DFT results

crystal	symmetry	case	theory	result
intermetallic CaMg2Pd3	P4/mmm	-	r²SCAN	L* 84; a* 0.00; b* 8; colour coordinate C* (CIELAB) 8
Cu2CdGeSe2S2	C2	-	r²SCAN	band gap pressure coefficient 50.9 meV/GPa; calculated band gap volume deformation potential -3.57 eV; calculated aV (lowest direct gap) -3.57 eV; bulk modulus of elasticity 70.2 GPa
Rb2RuCl2F4	C2/m	-	r2SCAN+rVV10	magnetic moment per atom 0.00 μB/atom
intermetallic Zr2Ag3Al2	Cmmm	-	r²SCAN	Vzz(Zr) -7.50 ×10²¹ V/m²; quadrupole asymmetry parameter for zirconium 0.19; Zr NQCC (absolute value) 31.9 MHz; frequency of the uppermost Zr NQR line 9.51 MHz; Vzz(Al) 1.55 ×10²¹ V/m²; quadrupole asymmetry parameter for aluminum 0.26
SrSn3Se4	Pm	-	r2SCAN+rVV10	ΔEf -0.93 eV per atom
Pb2AlSnS5	Cmc21	-	r²SCAN	Sn 5p orbital occupancy per atom 1.8; S 3p orbital occupancy per atom 4.7; DOS-weighted average of E − EF over occupied S 3p states -3.44 eV
NaPbBi	Cmc21	-	r2SCAN+rVV10	unscreened plasma energy of the conduction electrons 3.02 eV; unscreened plasma energy (minimum over polarisation directions) 2.01 eV; lowest-energy plasmon 11.70 eV; fraction of incident sunlight absorbed by an opaque specimen 46 %; visible light transmittance of a 10 nm film 16 %; width of the hyperbolic region 0.10 eV
BaV2O5(SeO3)	Pnma	-	r²SCAN	average Bader charge of Ba 1.71 e; average Bader charge of V 2.30 e; average Bader charge of Se 2.06 e; average Bader charge of O -1.05 e
lithium yttrium tin sulfide Li3Y3SnS8	R-3m	-	HSE06	calculated smallest direct gap 1.70 eV; calculated band gap with SOC 1.67 eV; calculated lowest direct energy gap with spin–orbit effects 1.69 eV
intermetallic Y3NiPt2In3	P-62m	-	r²SCAN	real dielectric function ε1(633 nm) 6.1; Im(ε) at 633 nm 19
diyttrium triselenide (Y2Se3)	C2/c	-	r2SCAN+rVV10	B/G ratio 1.64; vl 4.32 km s⁻¹; transverse acoustic velocity 2.50 km s⁻¹; average sound velocity 2.78 km s⁻¹; θD 271 K; κ_min 0.56 W/m-K
Na4IrSbO6	C2	193Ir Mössbauer spectrum	r²SCAN	δ(Ir) relative to metallic Ir -2.15 mm/s